Calculated properties

C5H4O4N2 (P2_1) by r²SCAN+rVV10 shifted to the HSE06 gap => refractive index at 589 nm in a direction 10° from the a axis 2.02, refractive index (589 nm, 14° from c) 2.20, index of refraction for b-polarized light (589 nm) 2.37
Na2ZnP2O7 (P4_2/mnm) by r²SCAN shifted to the HSE06 gap => n_o(589 nm) 1.56, c-axis refractive index at 589 nm 1.57
apatite-type Ba5Os3O15Cl by r²SCAN shifted to the HSE06 gap => n_o(589 nm) 2.17, c-axis refractive index at 589 nm 2.10
YCuS2 (P2/m) by r²SCAN shifted to the HSE06 gap => refractive index (589 nm, 7° from c) 2.82, index of refraction for b-polarized light (589 nm) 2.92, refractive index at 589 nm nearly normal to the bc plane 2.99